r²SCAN+rVV10 run on RbSbS2 in C2/c, (22-3) surface (remark: perhaps lowered by a distortion) finished: surface energy σ = 0.29 J/m²
r2SCAN meta-GGA run on Al3Os2WGe2 in P4/mmm, (110) surface finished: surface energy σ = 1.96 J/m²
r²SCAN+rVV10 run on SnSb2Te4 in R3m, (11-20) surface finished: surface energy σ = 0.50 J/m²
r²SCAN+rVV10 run on SnNa2GeBr6 in R3, (2-1-16) surface finished: surface energy σ = 0.20 J/m²
r2SCAN meta-GGA run on W6BaBr3Cl11 in R3, (10-14) surface finished: surface energy σ = 0.18 J/m²
r2SCAN meta-GGA run on SrNbO3 in Pnma, (101) surface finished: surface energy σ = 1.32 J/m²
r²SCAN+rVV10 run on Tl5SrTiVS8 in P21, (10-1) surface (remark: perhaps lowered by a distortion) finished: surface energy σ = 0.28 J/m²
r2SCAN meta-GGA run on Sr2Bi2ZnTi3O12 in Cm, (001) surface (remark: may be polar) finished: surface energy σ = 1.08 J/m²
DFT-LDA run on AlNb4Ti in P4/mmm, (110) surface finished: surface energy σ = 2.30 J/m²
r²SCAN+rVV10 run on Pb4Bi3 in I-43d, (611) surface finished: surface energy σ = 0.48 J/m²
r²SCAN+rVV10 run on SnGeSeS in P21/m, (100) surface finished: surface energy σ = 0.23 J/m²
r2SCAN meta-GGA run on Al3MgDy4B16 in Pmm2, (111) surface finished: surface energy σ = 2.17 J/m²